DFT results

## Hf3Ta2AlC2 (space group Cm, No. 8)
DFT-PBEsol results
volume per atom: 15.8 Å³ per atom

## CoC4N6 (cobalt(II) dicyanamide) (space group Pnnm, No. 58), S incorporated on the N sublattice (SN) (next to 1 C), 1 in 24
r²SCAN+rVV10 results
remark: doubtful: the cells may be in different spin or electronic states, so their differences needn't come from the stated change
net μ_spin per cell: 7 μB
maximum site-projected spin moment: 2.505 μB

## Mg6ZnGa (space group I4/mmm), Li substituting for Ga, 1 in 5
r²SCAN-L results
D(E) averaged from about 0.4 eV below to about 0.4 eV above EF: 0.372 states/eV per atom

## (110)-oriented TiRh5Ga4 surface (space group P4/mmm, No. 123), 8.3 Å film
HISS results
work function φ: 4.78 eV

## MnCl4 (manganese(IV) chloride) (space group P2/c, No. 13), neutral Cl self-interstitial (Cl_i), 30-atom cell, Cl-rich
r²SCAN+rVV10 results
defect formation energy: 0.61 eV

## D019 Ti3In (space group P63/mmc), Au substituting for In, 1 in 6
DFT-HSE06 results
ΔE_sub: 0.34 eV

## MgTe (magnesium telluride) (space group P42/mnm, No. 136), (100) face, 11.6 Å film
WC results
IP: 6.13 eV

## (100)-oriented MoPd7 surface (space group I4/mmm, No. 139), 9.7 Å film
r²SCAN+SOC results
remark: doubtful: it includes the strain energy of another functional's geometry
surface energy: 1.93 J/m2

## PdRu6 (space group C2/m, No. 12)
DFT-r2SCAN results
D(E) averaged from about 0.4 eV below to about 0.4 eV above EF: 1.069 states/eV per atom

## (010)-oriented La3Al4Ge2 surface (space group C2/m, No. 12), 6.5 Å film
DFT-PBEsol results
D(E) averaged from about 0.2 eV below to about 0.2 eV above EF: 0.730 states/eV per atom

## SrYAuSe3 (space group Cmcm, No. 63)
DFT-r2SCAN results
lattice parameter a: 4.143 angstrom
lattice parameter b: 13.82 angstrom
lattice constant c: 10.70 angstrom

## Ca5Ga2Al (space group Fmmm), neutral Ca vacancy (8-fold site), 32-atom cell, from the pure elements
DFT-PBEsol results
defect formation energy: 2.19 eV